Computed values

Calculations on strontium aluminum iridium sulfide (Sr$_{2}$AlIrS$_{5}$) (Cmcm) with DFT (r2SCAN) yield a calculated E$_{g}$ (direct) of 1.08 eV.
With r2SCAN+U, we obtain for copper iron rhodium oxide (CuFeRh$_{2}$O$_{5}$) (P$\bar{6}$m2) a theoretical density of 6.60 g/cm³ and an energy relative to the most stable decomposition products of 36 meV atom⁻¹.
Calculations on In2IrO5 (P21/c) with DFT (r2SCAN) yield a ΔH$_{f}$ of -1.4 eV/atom.
Calculations on cerium rhenium ruthenium boride (CeReRuB$_{6}$) (Imm2) with DFT (r2SCAN) yield a shear modulus of elasticity of 153.6 GPa and an elastic modulus (E) of 386 GPa.
With r2SCAN+rVV10, we obtain for ZnCrTiSe$_{3}$S (Cmcm) an average volume per atom of 20 A^3/atom.
Calculations on Ca5Ni16H19 (P4/mmm) with DFT (r2SCAN) yield an average volume per atom of 9 A^3/atom.
Calculations on lithium copper nickel oxide (Li$_{3}$Cu$_{3}$Ni$_{2}$O$_{8}$) (R$\bar{3}$m) with r2SCAN+U yield a magnetization M of 0.4 μB per atom.
With DFT (r2SCAN), we obtain for cesium potassium chromium hydride (Cs$_{2}$KCr$_{3}$H$_{12}$) (Pmna) (remark: the magnetic order is undecided) a largest atomic magnetic moment of 2.15 Bohr magnetons, a magnetization of 0.14 T and an energy advantage of parallel spin alignment over the best alternative arrangement of -85 meV per magnetic atom.
With r2SCAN+U, we obtain for nickel oxide (Ni$_{7}$O$_{8}$) (C2/m) a largest atomic magnetic moment of 1.66 Bohr magnetons, a magnetization of 0.00 T and an energy advantage of parallel spin alignment over the best alternative arrangement of -50.6 meV per magnetic atom.
With DFT (r2SCAN), we obtain for chromium silicide (Cr$_{4}$Si$_{3}$) (C2/m) (remark: the magnetic order is undecided) a magnetization M of 0.0 μB per atom.
Calculations on V6Mo13N20 (P-31m) with DFT (r2SCAN) (remark: the magnetic order is undecided) yield a largest atomic magnetic moment of 1.82 Bohr magnetons, a magnetization of 0.04 T and a magnitude of the spin polarisation P at the Fermi energy of 14 %.
Calculations on ZrNbFe$_{4}$ intermetallic (F$\bar{4}$3m) (double counting: fixed, bands: pbesol, kelvin: 600) with PBEsol+DMFT at 600 K with a fixed double counting, paramagnetic yield a calculated paramagnetic-phase band gap from dynamical mean-field theory of 0.0 eV, a DMFT mass enhancement of 1.77, an electronic specific heat coefficient γ per formula unit from dynamical mean-field theory of 44.7 mJ/(mol K²), a max. long-lived local moment m$_{z}$ (DMFT, PM phase) of 0.65 Bohr magnetons and a largest DMFT instantaneous on-site magnetic moment (z component) of 1.92 Bohr magnetons.
Calculations on scandium osmium oxide (ScOsO$_{4}$) (P2$_{1}$2$_{1}$2) with DFT (r2SCAN) yield an average volume per atom of 11 A^3/atom.
Calculations on ZrVSbO7 (P-1) with r2SCAN+rVV10 yield a theoretical density of 5.81 g/cm³, an energy relative to the most stable decomposition products of -51 meV atom⁻¹ and a cohesive energy E$_{c}$ of 5.97 eV/atom.
With DFT (r2SCAN), we obtain for AlVO4 (Cmcm) (no spin) a theoretical density of 3.65 g/cm³ and a cohesive energy E$_{c}$ of 6.11 eV/atom.
With r2SCAN+U, we obtain for the (111) surface plane of Mg$_{2}$FeO$_{2}$(BO$_{3}$) (Pbam) an E$_{surf}$ of 1.4 J m⁻².